* Pb3GeS2SeTe in I4mm: PET-MAD-S 1.6 (machine-learned potential) volume 28.7 Å³/atom
* SeTe in C2/m, #12, +1% equibiaxial strain in (001): MN12-SX density of states within about 0.2 eV of the Fermi level 0.230 states/eV per atom, mean Fermi velocity 8.756 10⁵ m/s